Calculated properties

* tetragonal AgIn₂AsSe₂ in I4̄m2, no. 119: GGA-PBEsol average volume per atom 27.6 Å^3/atom
* tetragonal Ba₂SrCa intermetallic in P4mm, no. 99: optB88-vdW average volume per atom 54.9 Å^3/atom
* Nb3Mn2Ag in P4/mmm: BLYP calculated VBM–CBM gap 0.00 eV
* cubic Y₂PdAg intermetallic in Fm3̄m, no. 225: r²SCAN average volume per atom 22.6 Å^3/atom
* trigonal GaAlNAs in P3m1, no. 156, pressurized to 9 GPa: DFT-LDA average volume per atom 14.9 Å^3/atom
* tetragonal barium titanium nitride BaTiN₂ in P4/nmm, no. 129: SCAN average volume per atom 16.0 Å^3/atom
* trigonal Ge₆SSe₄Te in P3m1, no. 156: DFT-LDA (remark: doubtful: it includes the strain energy of another functional's geometry) formation energy -0.23 eV/atom
* cubic Ta₃Pt intermetallic in Pm3̄n, no. 223: DFT-LDA lowest zone-center optical phonon frequency (negative if imaginary) 63.76 1/cm
* ScPt2Si2 in I4/mmm: HISS (remark: without LO-TO splitting) maximum zone-center phonon frequency (no LO-TO splitting) 576 1/cm
* monoclinic Ti₂Cu₃ intermetallic in C2/m, no. 12, constrained to the Ti₂Pd₃ lattice: HSEsol density of states within about 0.2 eV of the Fermi energy 0.607 states/eV per atom
* cubic Ir₂CuTa intermetallic in Fm3̄m, no. 225: MS0 average volume per atom 14.2 Å^3/atom
* cubic Li₃SbS₄ in P4̄3m, no. 215, +1% (001) biaxial strain: r2SCAN+SOC E(ε) − E(0) 0.536 meV per atom, average in-plane stress (tensile positive) 0.391 GPa
* cubic ScPtCuIn intermetallic in F4̄3m, no. 216, constrained to the ScPtPdIn lattice: BEEF-vdW lowest zone-center optical phonon frequency (negative if imaginary) 73.72 1/cm
* trigonal MgLaNi₂Bi₂ intermetallic in P3̄m1, no. 164: HSE average volume per atom 21.3 Å^3/atom
* tetragonal Au₂AgCuIn₂ intermetallic in P4̄m2, no. 115: PET-OMat-S (machine-learned potential) (remark: doubtful: the cell is unstable against strain in DFT) elastic constant C11 66.66 GPa, elastic constant C12 72.68 GPa, elastic constant C13 71.23 GPa, elastic constant C33 85.62 GPa, elastic constant C44 11.34 GPa
* tetragonal Mg₄PtCu intermetallic in I422, no. 97: r2SCAN+SOC formation energy -0.42 eV/atom
* CdHg3Te4 in R3m: HSE calculated VBM–CBM gap 0.18 eV
* Fe3Ge in Pm-3m, +1.6% biaxial strain in the (001) plane, other dimensions held: HSE lowest zone-center optical phonon frequency (negative if imaginary) 180.8 1/cm
* monoclinic CuHg₂GaTeS₃ in Cm, no. 8: PET-OMat-S (machine-learned potential) formation energy -0.28 eV/atom
* trigonal tungsten vanadium nitride W₃VN₄ in P3m1, no. 156: PET-OMat-S (machine-learned potential) average volume per atom 11.6 Å^3/atom
* tetragonal VFe₂Rh intermetallic in I4/mmm, no. 139: GGA-PBEsol (remark: doubtful; without LO-TO splitting) maximum zone-center phonon frequency (no LO-TO splitting) 275 1/cm
* monoclinic InAl₄AsPSb₃ in Cm, no. 8: HSE formation energy -0.37 eV/atom
* rhombohedral KHCl₂ in R3̄m, no. 166: PET-MAD-S 1.6 (machine-learned potential) (remark: without LO-TO splitting) maximum zone-center phonon frequency (no LO-TO splitting) 858 1/cm
* tetragonal rubidium gold iodide Rb₅AuI₄ in I4/mmm, no. 139: PET-OMat-S (machine-learned potential) average volume per atom 51.4 Å^3/atom